DFT results

Crystal	Case	Method	Remark	Transition level above valence band of monoclinic HfO2 (+3/+1) [eV]
(V_O + H) near the interface of amorphous SiO2 with overlying monoclinic HfO2(001)	2.0 Å into the amorphous SiO2 from interface 1	HSE06	one site in one model; the passivant doesn't stay bonded at the defect; includes a wider rearrangement of the stack; this method missed its lab check	2.75